Simulation summary

With RPBE, we obtain for a V monomer on Pt(100) (remark: the same calculation in r2SCAN+rVV10 missed its lab check on barriers; functionals disagree on its spin) an E_d (hopping, easiest direction) of 1.334 eV and an energy barrier for the exchange mechanism with a surface atom of 0.069 eV.

Calculations on the reaction N-Zr(NH2)(NMe2)2* + NH3 → N-Zr(NH2)2(NMe2)* + HNMe2 (co-reactant's ligand exchange; following N-H* + Zr(NMe2)4 → N-Zr(NMe2)3* + HNMe2 and then N-Zr(NMe2)3* + NH3 → N-Zr(NH2)(NMe2)2* + HNMe2; the grafted Zr is bonded to one NH and one NH2 of the surface) on β-Si3N4(0001) with 6.0 NH2 and 6.0 NH per nm² (1.50 nm² cell) with transition-state theory on HSE06-D3(BJ)//r2SCAN+rVV10 with a ωB97M-V cluster correction (remark: r2SCAN+rVV10 missed its lab check on barriers) yield a base-10 logarithm of the forward reaction rate constant (s⁻¹) from the adsorbed complex at 300 °C of 6.0 and a base-10 logarithm of the forward reaction rate constant (s⁻¹) from the adsorbed complex at 400 °C of 7.1.

Calculations on a substitutional yttrium impurity at the aluminum site paired with a vacant oxygen site in α-Al₂O₃ [R3̄c, No. 167] (charge +1, spin 1/2, about C1 symmetry, nucleus: O with 4 Al at 1.88 to 2.09 Å, 1.94 Å from the atom with the most spin) with r2SCAN on HSE06 geometries (remark: in a test radical the isotropic part was over 25% off the all-electron value) yield a ¹⁷O Fermi contact term of -19.9 MHz and a ¹⁷O anisotropic hfi parameter (A∥ − a)/2 of -4.29 MHz.

With HSE06 hybrid DFT, we obtain for Pd on Pb's site in galena (PbS) [Fm-3m] a Pd–S nearest-neighbour bond length for charge 0 of 2.43 Å, an off-center displacement of Pd (charge state 0) of 0.01 Å, a Pd–S nearest-neighbour bond length for charge -2 of 2.42 Å and an off-center displacement of Pd (charge state -2) of 1.48 Å.

Calculations on a copper interstitial defect in MgZn₃Se₄ [P4̄3m, No. 215] (an ordered alloy) with DD-RSH-CAM (remark: a lower state may be missing; this method missed its lab check) yield an upper limit of the stable charge-state range of 1 e and a lowest stable defect charge state of 0.00 e.

With r2SCAN meta-GGA, we obtain for an O atom (bonded to 1 In and 2 Zn; 2.97 Å from the defect) at an O vacancy holding one H (charge +1; as H on metal; the missing O was bonded to 1 Ga and 3 Zn; nearest metals Zn at 1.8 Å, Zn at 2.0 Å, Zn at 2.3 Å, Ga at 2.9 Å and Zn at 3.4 Å) in amorphous In-Ga-Zn-O (In:Ga:Zn = 2:1:3) (remark: not checked against measurements; a learned potential made the glass; without the cell's charged background, about 0.2 eV higher per unit of positive charge; with the core hole its sign may differ) an O 1s binding energy shift without final-state effects, relative to the O average in the defect-free film of -0.35 eV and an initial-state O 1s core-level binding energy shift relative to the same atom in the defect-free structure of -0.15 eV.

Calculations on the recoil ejection of SiF from the surface of Si(100)(2×1) with Cl–Si–Si–Cl dimers after replacement of Cl by F to a coverage of 0.8 × 10¹⁴ atoms/cm² (kick along the outward normal to the group SiF as a whole, which has 3 Si-Si bonds to the surface and whose Si lies 1.95 Å below the highest atom, 1.18 nm² cell at 0 K, one trajectory after a recoil of 8.288 eV) with r2SCAN molecular dynamics yield a magnetization integrated over the atomic spheres of the SiF at 105.31 fs of 0.22 Bohr magnetons and a magnetization integrated over the atomic spheres of the SiF at 128.18 fs of 0.22 Bohr magnetons.

Calculations on Gd in place of Zr at the 180° domain wall on (100) in polar orthorhombic (Pca21) ZrO2 (with the tetragonal pattern kept and the polar layers in register, charge -1, defect at (0, 0, 0) of the non-polar parent's cell, one defect per 51 Å² of wall) with HSE06 on r2SCAN+rVV10 geometries (remark: not checked against measurements; the fixed cell favours places midway through a step; uncorrected for its images' field, which can attract the wall) yield a defect–domain-wall binding energy (positive = attractive) of 0.089 eV.

Calculations on the gas-phase silylation Hf(N(CH3)2)3Cp + Si2H6 → Hf(N(CH3)2)2(SiH3)Cp + SiH3N(CH3)2 with PBE0-D3(BJ)//ωB97X-D3(BJ) (remark: not checked against measurements) yield a singlet TS enthalpy relative to isolated reactants (T = 298 K) of 70.5 kJ/mol.

Calculations on Ta(NtBu)(NEt2)3 adsorbed on chlorinated rutile TiO2(110), with 2.6 terminal Cl and 2.6 bridging Cl per nm² (coverage 0.44 per nm², intact) with r2SCAN+rVV10 (remark: not checked against measurements; the gap nearly closes, so it's sensitive to the cell and method; depends on the slab's thickness) yield an E_slab+ads − E_slab − E_ads,free of -1.53 eV.

Calculations on a surface Ir atom (bonded to 9 Ir, and to Ta of the adsorbate; 0.1 Å above the adsorbate-free surface's top heavy atom) beside intact adsorbed TaF5 on clean Ir(111) (coverage 0.98 per nm²) with r2SCAN ΔSCF on r2SCAN+rVV10 geometries (remark: its lab check passed, but had no case like this) yield a binding energy of the Ir 4f7/2 photoemission line (zero at the Fermi level, calibrated using one measured line) of 60.28 eV, an Ir 4f7/2 relative binding energy (substrate line set to zero) of -0.53 eV, an initial-state contribution to the substrate-referenced iridium 4f7/2 binding-energy shift of -0.69 eV and a relaxation contribution to the Ir 4f7/2 chemical shift with respect to the substrate peak of 0.16 eV.

With DD-PBE0 on r2SCAN geometries, we obtain for an excess Sc atom dissolved in fluorosilicate glass (SiOF) at 7% F (mean over cells' lowest sites) (remark: not checked against measurements; the glass is a bond-switching model) a triple donor level (3+/2+) above E_v of 3.86 eV, a double donor level (2+/+) above E_v of 5.58 eV and a donor level (+/0) above E_v of 7.76 eV.

With r2SCAN+rVV10, we obtain for a wurtzite-type Zn₀.₆₇Mg₀.₃₃O(0001) capacitor with N-terminated HfN(111) electrodes at zero bias (8 cation planes thick, ordered alloy with zigzag chains of the rarer cation, rock-salt HfN strained to fit the film, abrupt single-domain model, planes counted from the interface that the polarization points away from) (remark: not checked against measurements; an electrode reconstructed) a mean Bader charge per cation in cation plane 7 of 1.41 e and a mean Bader charge per cation in cation plane 8 of 1.40 e.

With PBEsol ΔSCF on r2SCAN+rVV10 geometries, we obtain for a surface Hf atom (bonded to 4 O and 2 F, and to Cl of the adsorbate; 1.0 Å below the adsorbate-free surface's top heavy atom) beside intact adsorbed TiCl4 on (001) facet of monoclinic-phase HfO₂, fluorinated to 7.6 bridging F per nm² (coverage 0.95 per nm²) (remark: its lab check passed, but had no case like this; one of several forms of this termination; the surface is metastable, as it has a lower form; less sure for a transition metal in a compound) a Hf 4f7/2 relative binding energy (substrate line set to zero) of 0.06 eV.

Calculations on an O atom (bonded to 3 Ga; 2.77 Å from the defect) at an O vacancy (charge 0; the missing O was bonded to 3 Ga; nearest metals Ga at 1.5 Å, Ga at 1.6 Å, Ga at 2.1 Å, Ga at 3.2 Å and Ga at 3.4 Å) in amorphous Ga2O3 with HSE06 on r2SCAN geometries (remark: such values missed their lab check; a learned potential made the glass) yield a C_Q(¹⁷O) of 4.99 MHz.

Calculations on CdS:In (wurtzite, P6₃mc) with In replacing 1.39% of the Cd atoms (2.8×10²⁰ cm⁻³) (periodic array of neutral dopants, at the undoped r2SCAN+rVV10 lattice, no spin-orbit coupling) with r2SCAN meta-GGA (remark: not checked against measurements) yield a penetration of the Fermi level into the conduction band of the impurity-free host with as many electrons in a uniform positive background of 0.680 eV.

Calculations on an O atom (neighbours Ga at 1.75 Å (which has 3 O), Zn at 1.98 Å (4 O), In at 2.25 Å (6 O); 3.41 Å from the defect) at an O vacancy (charge +2; the missing O was bonded to 2 In and 1 Ga; nearest metals Ga at 2.4 Å, In at 2.4 Å, In at 2.4 Å, Zn at 3.0 Å and In at 3.6 Å) in amorphous In-Ga-Zn-O (In:Ga:Zn = 1:2:1) with r2SCAN with a full core hole (remark: such values missed their lab check; a learned potential made the glass) yield an O K-edge XAS onset shift vs. the same atom in the defect-free structure of -1.73 eV and an O K-edge XANES centroid shift (same atom, with defect minus without) of 0.05 eV.

Calculations on C₂H₅* → CH₃CH* + H* on the Al-terminated D0₂₃ ZrAl₃(110) surface with optB88-vdW//rev-vdW-DF2 (remark: not checked against measurements) yield a reaction energy relative to isolated adsorbed species, without coadsorbate interactions of -0.12 eV.

Calculations on the SiH₃Cl* → SiH₃* + Cl* step on CsCl-type RuSi(110) with Ru/Si termination and a PF₃ precoverage of 3.1 nm⁻² (0.97 nm² cell) with harmonic transition-state theory on optB88-vdW//rev-vdW-DF2 (remark: the same calculation in rev-vdW-DF2 missed its lab check on clean surfaces' barriers; it may split as it lands; the barrier may be too high, as the path starts above the reactants' lowest state) yield a log10 of the rate constant of the forward reaction in s⁻¹ at 200 °C of 5.3, a log10 of the rate constant of the forward reaction in s⁻¹ at 300 °C of 6.6 and a log10 of the rate constant of the forward reaction in s⁻¹ at 400 °C of 7.5.

Calculations on an O dangling bond (backed by three Hf) near the interface of amorphous HfO2 on monolayer WS2 (1.9 Å into the amorphous HfO2 from interface 1) with HSE06+D3(BJ) (remark: one site in one model; one charge is only metastable; the glass itself may hold the carrier; this method missed its lab check) yield a ΔQ (0/-1) of 7.3 amu^½ Å.

Calculations on the gas-phase dissociative ionization e⁻ + NbCl4(OtBu) → NbCl3(OtBu)⁺ + Cl + 2 e⁻ with r2SCAN-D4//ωB97X-D3(BJ) (remark: not checked against measurements) yield a thermodynamic energy threshold E_thr at 0 K of 9.95 eV.

Calculations on Cu-for-Al substitution at the NiAl(110)‖bilayer-graphene coincidence interface (one solute atom per 1.04 nm², matched at 9:20 surface cells, rotated by 30°, graphene strained by 0.8% and -1.2%) with r2SCAN+rVV10 (remark: the same calculation in r2SCAN missed its lab check; an idealized interface, with no sites tried inside the graphene) yield a Rice-Wang ΔW_sep per solute, solute retained on the cleaved NiAl surface (< 0 embrittling) of -0.01 eV and a change in Griffith work of interfacial separation due to the solute, per unit area, solute on the NiAl free surface after cleavage of 0.00 J m⁻².

Calculations on orthorhombic antipolar HfO₂ (space group No. 61, Pbca) containing lanthanum on 6.25% of its cation sites and charge-balancing oxygen vacancies on 1.56% of its O sites (clamped to the polar phase's (111) plane at -2% biaxial strain, in its own lowest orientation, one quasi-random Hf30La2O63 cell) with HSE06 on r2SCAN+rVV10 geometries (remark: not checked against measurements) yield a highest occupied energy level vs. that of the ferroelectric Pca2_1 film, aligned on the anions of 0.01 eV and an E_CBM − E_CBM(polar Pca21 film), aligned at the anions of -0.04 eV.

Calculations on C_i near SiO₂/4H-SiC on the polar (0001) and (0001̄) faces (model 3) (0.6 Å into the amorphous SiO2 from interface 2, the C face, (000-1), of 4H-SiC against SiO2, bonded to 1 C + 1 O at charge +2, bonded to 1 C + 1 H + 1 O + 1 Si at charge -2, Fermi level at the VBM of 4H-SiC, against graphite) with r2SCAN meta-GGA (remark: one site in one model; includes a wider rearrangement of the stack; the defect moves or rebonds away from this site; not checked against measurements) yield a defect formation energy in charge state -2 of 7.45 eV.

With RPBE//rev-vdW-DF2, we obtain for the decomposition of surface-bound SiH₃Cl to surface-bound SiH₂Cl and H on Si-terminated IrSi(011) (b < a < c) bearing an Cl precoverage of 8.9 per nm² (1.57 nm² cell) (remark: the saddle has no imaginary mode on a rigid slab; DFT didn't follow the whole path; the reactant is unbound in this method, so this means little) an E_a from the adsorbed reactant of 1.50 eV.

With rev-vdW-DF2, we obtain for the decomposition SiH₃N(CH₃)₂* → N(CH₃)₂* + SiH₃* on MoSi₂(110) (tetragonal, Mo/Si-terminated) (remark: not checked against measurements) a reaction energy relative to isolated adsorbed species, without coadsorbate interactions of 0.22 eV.

Calculations on wurtzite Zn0.67Mg0.33O with Ga on 4.17% of the cation sites and compensating vacancies on 2.08% of the cation sites (stress-free, one quasi-random Zn29Mg16Ga2O48 cell) with r2SCAN+rVV10 (remark: not checked against measurements) yield a unit-cell edge length a of 3.241 Å and a unit-cell edge c of 5.146 Å.

With r2SCAN+rVV10, we obtain for the reaction Si-H + HBr → Si-Br + H2 of one molecule with one Si-H bond in silicon-rich hydrogenated amorphous silicon nitride (SiN:H) with 13% H (modelled as Si52N56H16) (at one 1.49 Å bond picked as typical, with the attacked Si bonded to 2 H and 2 N, and the leaving H to 1 Si) (remark: the glass is a bond-switching model) a zero-point energy correction to the pre-reaction complex energy (relative to the free gas and the empty glass) of 0.07 eV, a transition-state ΔZPE with respect to the free molecule and the bare glass of 0.02 eV and a ΔZPE of reaction (free gas + empty glass → reacted glass + gas-phase by-product) of -0.09 eV.

Calculations on the etch step (*Ge)SiH2(OH) + HF(g) → *GeH + SiH2F(OH)(g) (HF breaking the last Si-Ge back bond) on (111) surface of germanium with every outermost atom terminated by a single hydrogen atom (1.25 nm² cell) with r2SCAN+rVV10 (remark: not checked against measurements) yield an adsorption energy E_ads before reaction (negative = exothermic) of -0.43 eV, a ΣE(isolated products) − ΣE(isolated reactants) of -1.13 eV, an adsorbed product complex energy with respect to the isolated reactants of -1.30 eV and a desorption energy E_des of the volatile product of 0.17 eV.

With r2SCAN+rVV10, we obtain for a shorted capacitor of polar (Pca21) Hf0.5Zr0.5O2 (001) between Ta-ended TaN(111) electrodes (8 cation planes thick, ordered alloy, rock-salt TaN strained to fit the film, abrupt single-domain model, polarization counted from cubic fluorite, with 1/2 O removed and 1/2 N added for each outermost cation at its top interface, polarized toward the top interface) (remark: not checked against measurements; an electrode reconstructed; a band edge is near the Fermi level in r2SCAN+rVV10, so carriers may spill into the film) a zero-field surface-normal polarization of the local structure at mid-thickness (cubic fluorite taken as P = 0) of 45.7 μC/cm² and an electric flux density at the center of the film of 43.7 μC/cm².

With PBEsol with a finer k-mesh on r2SCAN+rVV10 geometries, we obtain for a polar Pca2_1 Hf₀.₅Zr₀.₅O₂(001) slab between the O faces of two RuO₂(100) electrodes shorted together (8 cation planes thick, ordered alloy, rutile RuO2 strained to fit the film, abrupt single-domain model, polarization counted from cubic fluorite, with 1 O removed for each outermost cation at its top interface, at the top electrode) (remark: the same calculation in r2SCAN+rVV10 missed its lab check; an electrode reconstructed; sensitive to spin; includes any change in the interface's bonding) a Δφ_Bn on switching P from pointing toward the electrode to pointing away from it of -0.15 eV.

With RPBE//r2SCAN+rVV10, we obtain for the reaction Zn(C2H5)2(g) + NH2* → NH(ZnC2H5)* + C2H6(g) (exchange with a surface group; the two bonds swap partners) at a surface Al atom on (101̄0) face of AlN, otherwise bare (a neighbouring N bears H, 1.23 nm² cell) (remark: not checked against measurements; a barrierless path may exist; a higher saddle may lie on the way; a lower path may exist; the saddle covers only a later part of the step; the saddle covers only part of the step) an E_a,rev (from adsorbed products) of 0.50 eV.